First-principles data

Task: estimate the HSE06 hybrid DFT result for HgSrO2 in R-3m.
Answer: electron band mass 0.58 m₀

Q: What does mTASK give for GaAl2BN4 in I-4?
A: The electron band mass is 0.42 m₀.

Q: What does DFT (PBEsol) give for ordered Zr0.5Ti0.5O2 in P2/c?
A: The electron band mass is 1.86 m₀.

Task: estimate the r2SCAN meta-GGA result for KBiSeTe in R3m.
Answer: electron band mass 0.18 m₀